Simulation summary

harmonic transition-state theory on r2SCAN+rVV10//rev-vdW-DF2 predicts that the reaction AlH(acac)* → AlH* + acac* on Al/Cu-terminated η2-CuAl(001) (axes b < c < a) (acac: acetylacetonate) (remark: the same calculation in rev-vdW-DF2 missed its lab check on barriers; a much lower path may exist; DFT didn't follow the whole path) has a log₁₀ of the forward rate constant k_f (s⁻¹) at 200 °C of -3.9, a log₁₀ of the forward rate constant k_f (s⁻¹) at 300 °C of -0.6, a log₁₀ of the forward rate constant k_f (s⁻¹) at 400 °C of 1.7 and a log10 k_b (s⁻¹ per site, unit coverages) at 300 °C of 6.1.
harmonic transition-state theory on rev-vdW-DF2 predicts that the elementary step HCOOH* → HCO* + OH* over Ir(111) in the presence of 3.9 preadsorbed CO species per nm² (in-plane cell area 1.03 nm²) (remark: this method missed its lab check on clean surfaces' barriers) has a log₁₀ of the forward rate constant k_f (s⁻¹) at 200 °C of 7.3, a log₁₀ of the forward rate constant k_f (s⁻¹) at 300 °C of 8.1, a log₁₀ of the forward rate constant k_f (s⁻¹) at 400 °C of 8.7 and a log10 k_b (s⁻¹ per site, unit coverages) at 300 °C of 10.8.
harmonic transition-state theory on r2SCAN+rVV10//rev-vdW-DF2 gives the reaction O2* → 2 O* on Rh(211) precovered with 1.7 hfac per nm² (1.78 nm² cell, hfac: hexafluoroacetylacetonate) (remark: the same calculation in rev-vdW-DF2 missed its lab check on clean surfaces' barriers; the layer has a lower arrangement that the search missed; the search may have missed a lower arrangement of the layer; the slab's lower magnetic state isn't used) a log₁₀ of the forward rate constant k_f (s⁻¹) at 200 °C of 9.7, a log₁₀ of the forward rate constant k_f (s⁻¹) at 300 °C of 10.3, a log₁₀ of the forward rate constant k_f (s⁻¹) at 400 °C of 10.7 and a log10 k_b (s⁻¹ per site, unit coverages) at 300 °C of -13.5.
harmonic transition-state theory on r2SCAN+rVV10//rev-vdW-DF2 gives the reaction HfCp(NH)Cl* → HfCpNCl* + H* on Hf/N-terminated HfN(100) (remark: the same calculation in rev-vdW-DF2 missed its lab check on barriers; the barrier may be too low, as DFT didn't follow the whole path) a log₁₀ of the forward rate constant k_f (s⁻¹) at 200 °C of -1.7, a log₁₀ of the forward rate constant k_f (s⁻¹) at 300 °C of 0.8, a log₁₀ of the forward rate constant k_f (s⁻¹) at 400 °C of 2.6 and a log10 k_b (s⁻¹ per site, unit coverages) at 300 °C of 1.8.
harmonic transition-state theory on rev-vdW-DF2 gives the splitting of surface-bound AlH(CH3)2 into surface-bound Al(CH3)2 and H on the Al/Rh-terminated (110) face of RhAl already carrying 5.9 adsorbed chlorine atoms per square nanometer (in-plane cell area 1.01 nm²) (remark: this method missed its lab check on clean surfaces' barriers; a bond is so stretched that an adsorbate may be little more than its pieces; the layer rearranges into a higher form than its reference, and a lower one may exist; it may split as it lands) a log₁₀ of the forward rate constant k_f (s⁻¹) at 200 °C of 12.8, a log₁₀ of the forward rate constant k_f (s⁻¹) at 300 °C of 12.8 and a log₁₀ of the forward rate constant k_f (s⁻¹) at 400 °C of 12.9.
harmonic transition-state theory on r2SCAN+rVV10//rev-vdW-DF2 gives Si3H8* splitting into SiH3SiH2* and SiH3* on the (112) facet of tetragonal MoSi2, Si-terminated, with 14.5 F per nm² preadsorbed (in-plane cell area 1.24 nm²) (remark: the same calculation in rev-vdW-DF2 missed its lab check on clean surfaces' barriers; the surface itself rearranges; the layer rearranges into a lower form than its reference; the layer has a lower arrangement that the search missed; counts from the reactant's rearranged layer; may include a further rebuilding of the surface; no saddle, and the path may rise further) a log₁₀ of the forward rate constant k_f (s⁻¹) at 200 °C of -15.0, a log₁₀ of the forward rate constant k_f (s⁻¹) at 300 °C of -9.9 and a log₁₀ of the forward rate constant k_f (s⁻¹) at 400 °C of -6.2.
harmonic transition-state theory on RPBE//rev-vdW-DF2 gives the reaction Ru(CH2CHCHCH2)(PhEt)* → Ru(CH2CHCHCH)(PhEt)* + H* on Ru(10-11) (PhEt: ethylbenzene) (remark: an adsorbate's ring lies on the surface, and has nearly left its metal) a log₁₀ of the forward rate constant k_f (s⁻¹) at 200 °C of 10.0, a log₁₀ of the forward rate constant k_f (s⁻¹) at 300 °C of 10.5 and a log₁₀ of the forward rate constant k_f (s⁻¹) at 400 °C of 10.9.
harmonic transition-state theory on RPBE//rev-vdW-DF2 gives the reaction Ru(acac)2(CO)* → Ru(acac)(CO)* + acac* on Al/Ru-terminated RuAl(110) (acac: acetylacetonate) a log₁₀ of the forward rate constant k_f (s⁻¹) at 200 °C of 11.0, a log₁₀ of the forward rate constant k_f (s⁻¹) at 300 °C of 11.4, a log₁₀ of the forward rate constant k_f (s⁻¹) at 400 °C of 11.6 and a log10 k_b (s⁻¹ per site, unit coverages) at 300 °C of 7.7.
harmonic transition-state theory on r2SCAN+rVV10//rev-vdW-DF2 gives the surface reaction CH2C_ads → CH2_ads + C_ads at the Al-terminated (100) surface of NiAl (remark: the same calculation in rev-vdW-DF2 missed its lab check on barriers) a log₁₀ of the forward rate constant k_f (s⁻¹) at 200 °C of -2.6, a log₁₀ of the forward rate constant k_f (s⁻¹) at 300 °C of 0.1, a log₁₀ of the forward rate constant k_f (s⁻¹) at 400 °C of 2.1 and a log10 k_b (s⁻¹ per site, unit coverages) at 300 °C of -8.1.
harmonic transition-state theory on rev-vdW-DF2 predicts that the reaction CH3OH* → CH3* + OH* on Mo(110) precovered with 1.1 PhMe per nm² (in-plane cell area 1.75 nm²) (remark: this method missed its lab check on clean surfaces' barriers) has a log₁₀ of the forward rate constant k_f (s⁻¹) at 200 °C of 4.7, a log₁₀ of the forward rate constant k_f (s⁻¹) at 300 °C of 6.2, a log₁₀ of the forward rate constant k_f (s⁻¹) at 400 °C of 7.3 and a log10 k_b (s⁻¹ per site, unit coverages) at 300 °C of -11.1.
harmonic transition-state theory on optB88-vdW//rev-vdW-DF2 gives the reaction Al(C2H5)2(dmap)* → Al(C2H5)(dmap)* + C2H5* on Al/Cu-terminated θ-CuAl2(101) (dmap: 1-dimethylamino-2-propoxide) (remark: the same calculation in rev-vdW-DF2 missed its lab check on barriers) a log₁₀ of the forward rate constant k_f (s⁻¹) at 200 °C of 5.1, a log₁₀ of the forward rate constant k_f (s⁻¹) at 300 °C of 6.4, a log₁₀ of the forward rate constant k_f (s⁻¹) at 400 °C of 7.3, a log10 k_b (s⁻¹ per site, unit coverages) at 300 °C of 3.2 and a log₁₀ of the surface reaction probability per collision from the gas phase at 300 °C of 0.0.
harmonic transition-state theory on RPBE//rev-vdW-DF2 gives the reaction cyclo[CH(CH2CH3)CH2CH2CH2CH2]* → cyclo[C(CH2CH3)CH2CH2CH2CH2]* + H* on Co/Si-terminated CoSi2(110) (remark: the reactant is unbound in this method, so this means little) a log₁₀ of the forward rate constant k_f (s⁻¹) at 200 °C of -1.8, a log₁₀ of the forward rate constant k_f (s⁻¹) at 300 °C of 0.7 and a log₁₀ of the forward rate constant k_f (s⁻¹) at 400 °C of 2.5.